Calculated properties

When a C atom (bonded to 3 C and Ru; one of 2 alike) of intact adsorbed (2,4-dimethylpentadienyl)(ethylcyclopentadienyl)ruthenium on adsorbate-free Mo(110) (coverage 0.89 per nm²) is calculated with r2SCAN ΔSCF on r2SCAN+rVV10 geometries (remark: not checked against measurements; partly dissociated, with a bond stretched by over 18%), the core-level C 1s binding-energy shift (relative to C bonded to 3 C and Ru in gaseous Ru(EtCp)(dmpd), a mean over 2 such atoms, after adding the adsorbate-free surface's work function) is -0.66 eV, the initial-state part of the C 1s shift (relative to C bonded to 3 C and Ru in gaseous Ru(EtCp)(dmpd), a mean over 2 such atoms, after adding the adsorbate-free surface's work function) is 1.52 eV and the final-state (screening) part of the C 1s shift (relative to C bonded to 3 C and Ru in gaseous Ru(EtCp)(dmpd), a mean over 2 such atoms, after adding the adsorbate-free surface's work function) is -2.18 eV.

We ran r2SCAN on a strontium dopant on a hafnium site in ordered Hf0.5Zr0.5O2 [No. 7] (net spin 1 μB at charge +1 and 0 μB at charge 0) (remark: the same atoms are lower as another defect; such barriers missed their lab check, and real ones can be far lower) and found that its classical capture barrier from the configuration-coordinate curves (electron capture at charge +1) is 1.51 eV.

We ran rev-vdW-DF2 on the band of the Co-S stretch of S bonded to C and three Co (mixed with the skeletal bend at S bonded to C and three Co; skeletal bend at Co bonded to 9 Co and S; the higher in wavenumber of 2 such; one mode per cell) at the reacting site after the step EtSH → SEt* + H* (EtSH dissociates at a bond to H) on adsorbate-free Co(0001) (0.8 nm² cell) (remark: the product may have lower forms) and found that its mean length of the stretching bonds is 2.192 Å.

We ran r2SCAN+rVV10 on an isolated Co adatom on Ni(111) under 1.5% biaxial tensile strain (remark: this method missed its lab check on metal adatoms) and found that its adsorption energy from the free atom (negative if bound) is -3.671 eV.

We ran rev-vdW-DF2 on an antiparallel bilayer of H-WTe2 on PtS2 in AbC AcA stacking (sites lettered from the bottom, anions in capitals, strained to a common lattice) (remark: not checked against measurements) and found that its electrostatic potential step (vacuum above minus below) is 512.9 mV, its interlayer shear mode of rigid layers is 20.8 cm-1 and its interlayer breathing mode of rigid layers is 27.3 cm-1.

We ran HSE06 on N replacing O, plus added H, near the interface of an amorphous SiO2 layer on amorphous InGaZnO4 (1.1 Å into the amorphous InGaZnO4 from interface 2) (remark: one site in one model; a metastable level; the passivant doesn't stay bonded at the defect; includes a wider rearrangement of the stack; an unsure charge correction; its depth differs with its charge; this method missed its lab check) and found that its transition level above valence band of amorphous InGaZnO4 (+6/+5) is 1.46 eV.

We ran r2SCAN on migration of bismuth in the plane of the coincidence interface between Cu(111) and the N-terminated (111) face of TiN (matched at 4:3 surface cells, rotated by 30°, TiN strained by -2.4% and -2.4%) (remark: this method missed its lab check; an idealized interface) and found that its migration barrier of the pair of substitutional Bi and a vacancy on Cu sites (along [-101]) is 1.27 eV and its migration barrier of the pair of substitutional Bi and a vacancy on Cu sites (along [1-21]) is 1.27 eV.

When a complex of a hafnium dopant on an yttrium site and an aluminum dopant on an yttrium site in bixbyite yttria (charge 0, spin 1/2, on the Y site with 6 O at a mean 2.28 Å and the Y site with 6 O at a mean 2.28 Å, about C1 symmetry, nucleus: Y with 6 O at 2.24 to 2.52 Å, with the most spin) is calculated with HSE06 (remark: hardly checked against measurements for such a metal; the orbital term is left out, and may be large; the isotropic part lacks core polarization), the isotropic ⁸⁹Y hyperfine coupling a is -60.6 MHz and the axial ⁸⁹Y hyperfine coupling b (A∥ = a + 2b) is -2.10 MHz.

When cobalt monosilicide [No. 198] (B20 structure, in shear on (001) along [110], other stresses relaxed) is calculated with r2SCAN, the true shear stress (at 21% shear strain) is 22.6 GPa and the true shear stress (at 24.5% shear strain) is 23.4 GPa.

We ran r2SCAN molecular dynamics on the recoil ejection of O from the surface of O-modified Ru(0001) (1.3 O nm⁻² added to the bare surface) (kick along the outward normal to the O atom, which has 3 O-Ru bonds to the surface and is outermost, 0.76 nm² cell at 0 K, one trajectory after a recoil of 6.549 eV) and found that its rise of the O (at 6.28 fs) is 0.54 Å, its rise of the O (at 14.01 fs) is 1.06 Å, its rise of the O (at 25.23 fs) is 1.58 Å, its rise of the O (at 38.55 fs) is 2.02 Å and its rise of the O (at 59.55 fs) is 2.54 Å.

We ran harmonic transition-state theory on r2SCAN+rVV10//rev-vdW-DF2 on the surface reaction SiH2Cl2* → SiHCl2* + H* on the silicon-terminated (111) face of C54-phase TiSi2 at an initial C6H6 coverage of 1.7 per nm² (1.82 nm² cell) (remark: the same calculation in rev-vdW-DF2 missed its lab check on clean surfaces' barriers) and found that its log10 of the backward rate constant in s⁻¹ (300 °C, per site at unit coverages) is 8.1 and its log10 of the reaction probability per collision from the gas (300 °C, if the layer doesn't block it) is 0.0.

When polar orthorhombic (Pca21) Hf0.5Zr0.5O2 with Ho on 6.25% of the cation sites and compensating vacancies on 1.56% of the O sites (stress-free, one quasi-random Hf15Zr15Ho2O63 cell, lowest unconstrained path found for polarization reversal in 32 formula units) is calculated with r2SCAN+rVV10 (remark: 4f levels left out), the volume per cation site (at the transition state) is 33.81 Å³ and the calculated band gap (at the transition state) is 4.2 eV.